Computed values

the reaction CH3I* → CH3* + I* on Si-terminated Mo5Si3(110) by optB88-vdW//rev-vdW-DF2 (remark: the same calculation in rev-vdW-DF2 missed its lab check) => activation energy from the adsorbed reactant 0.66 eV, energy of the activated complex relative to the reactant in the gas phase -0.24 eV